First-principles data

## TiNI, sheet
PBE+U results
ionization potential: 5.2 eV

## GeSe, two-dimensional structure, strained +3% along both in-plane axes
RPBE results
remark: doubtful: it relaxed to a cell whose proportions differ from the given one's by over 8%
ionization potential: 5.1 eV

## ordered W0.5Mo0.5S2, two-dimensional structure, uniaxially strained in-plane by -1%, normal to a shortest lattice vector
DFT (PBE) results
ionization potential: 5.8 eV

## MoO3, two-dimensional structure, strained +1% along both in-plane axes
DFT (PBEsol) results
ionization potential: 8.5 eV

## ZrS2, two-dimensional structure
WC results
ionization potential: 6.4 eV

## GeSb2Te4, two-dimensional structure
DFT (r2SCAN) results
ionization potential: 5.1 eV

## HfPtS2Se2, sheet, +1.6% biaxial strain in its plane
DFT (PBEsol) results
remark: doubtful
ionization potential: 5.8 eV

## SnSe, two-dimensional structure
HSE06@PBE results
ionization potential: 4.5 eV

## MoSSe, sheet, +2% biaxial strain in its plane
DFT (PBE) results
remark: doubtful
ionization potential: 5.3 eV

## Sb2Te3, two-dimensional structure, uniaxial ε = -0.8% along the shortest lattice translation
HSE06@PBE results
ionization potential: 5.1 eV

## WSeTe, two-dimensional structure, strained +0.8% along both in-plane axes
HSE06@PBE results
remark: doubtful
ionization potential: 5.5 eV

## ordered SnS0.5Se0.5, two-dimensional structure, at the lattice parameters of Pb2SSe
revTPSS results
remark: doubtful: the k-points may have missed a band edge, or a crossing of bands
ionization potential: 4.7 eV